1. CaHfN$_3$Zr in P3m1: DFT (r2SCAN) D$_{calc}$ 7.70 g/cc, signed distance to the hull of all other phases (positive above) 12 meV atom⁻¹, E$_{coh}$ 6.60 eV atom⁻¹, total DOS at the Fermi energy 0.18 per eV per atom
2. DyMg$_3$Ni$_8$ in R3m: DFT (r2SCAN) D$_{calc}$ 7.31 g/cc, signed distance to the hull of all other phases (positive above) 14 meV atom⁻¹, total DOS at the Fermi energy 1.00 per eV per atom
3. AcBiO$_4$ in I4$_1$/amd: DFT (r2SCAN) D$_{calc}$ 9.31 g/cc, E$_{coh}$ 4.74 eV atom⁻¹, total DOS at the Fermi energy 0.34 per eV per atom
4. AsO$_5$Ta in Cc: DFT (r2SCAN) D$_{calc}$ 5.87 g/cc, signed distance to the hull of all other phases (positive above) 13 meV atom⁻¹, E$_{coh}$ 5.79 eV atom⁻¹
5. GeMn$_2$Te$_4$ olivine: DFT (r2SCAN) D$_{calc}$ 5.60 g/cc, signed distance to the hull of all other phases (positive above) 33 meV atom⁻¹, E$_{coh}$ 3.11 eV atom⁻¹
6. Ta3Ge2 in P4/mbm: DFT (r2SCAN) D$_{calc}$ 13.87 g/cc, signed distance to the hull of all other phases (positive above) 77 meV atom⁻¹, E$_{coh}$ 6.65 eV atom⁻¹, total DOS at the Fermi energy 0.53 per eV per atom
7. Mg$_3$O$_4$V in I4/mmm: r2SCAN+U D$_{calc}$ 4.09 g/cc, signed distance to the hull of all other phases (positive above) 15 meV atom⁻¹
8. O$_6$RbTe$_2$ in Fd$\bar{3}$m: DFT (r2SCAN) D$_{calc}$ 5.18 g/cc, signed distance to the hull of all other phases (positive above) 15 meV atom⁻¹, E$_{coh}$ 3.74 eV atom⁻¹, total DOS at the Fermi energy 0.04 per eV per atom
9. Al$_6$ClFO$_{24}$Si$_6$Tl$_8$ in P23: DFT (r2SCAN) D$_{calc}$ 4.91 g/cc, signed distance to the hull of all other phases (positive above) 27 meV atom⁻¹, E$_{coh}$ 5.55 eV atom⁻¹
10. Cd$_2$NaSe$_2$Te$_2$Y in R$\bar{3}$m: r2SCAN+rVV10 D$_{calc}$ 5.15 g/cc, E$_{coh}$ 3.50 eV atom⁻¹
11. AlCu$_2$Zn in P4/mmm: DFT (r2SCAN) D$_{calc}$ 7.22 g/cc, signed distance to the hull of all other phases (positive above) 10 meV atom⁻¹, E$_{coh}$ 3.39 eV atom⁻¹, total DOS at the Fermi energy 0.19 per eV per atom
12. ScSi$_2$Te$_6$Tl$_3$ in P$\bar{3}$1c: r2SCAN+rVV10 D$_{calc}$ 6.06 g/cc, signed distance to the hull of all other phases (positive above) 11 meV atom⁻¹, E$_{coh}$ 3.50 eV atom⁻¹